tricarbonyl(1,3-cyclohexadiene)ruthenium adsorbed on bare Ru(0001), coverage 0.99 per nm², intact; r2SCAN+rVV10 (remark: at best metastable, as a reacted form is lower in r2SCAN+rVV10); shortest adsorbate Ru–surface Ru bond length: 2.76 angstrom; shortest bond from adsorbate C to surface Ru: 2.13 angstrom; shortest bond from adsorbate O to surface Ru: 2.13 angstrom; largest change in C-O bond length on adsorption: 0.105 angstrom; largest change in Ru-C bond length on adsorption: 0.082 angstrom; largest Δr(C–C) upon adsorption: -0.012 angstrom